gaseous ZrCp2Cl2⁻ (doublet, anion of: dichlorobis(cyclopentadienyl)zirconium) was studied in ωB97X-D3(BJ), where its Hirshfeld spin population on each Cl atom equals 0.05.

Within ωB97X-D3(BJ), gaseous WOCl4(AsH3)⁻ (doublet, anion of: (arsine)tetrachlorooxotungsten) is found to have a Hirshfeld spin population on each Cl atom of 0.05 and a Hirshfeld spin population on the arsine ligand of 0.00.